Sn₂InSbTe₅ (P2₁) by HSE06 => calculated smallest valence-to-conduction band gap at the same k-point 1.373 eV
KThCuS₃ (Cmcm), neutral Th vacancy (VTh), 36-atom cell by PBEsol => average nearest-neighbor outward relaxation at the defect site 0.025 Å, maximum atomic displacement in the host lattice 0.315 Å
CaLa₂ZrO₆ (R3̄), (112̄0)-oriented surface, 11.9 Å film by LDA => CBM depth below vacuum 2.3 eV
Ga₂Al₃N₃P₂ (R3m) by LDA => DOS near EF (about ±0.4 eV) 0.086 states/eV per atom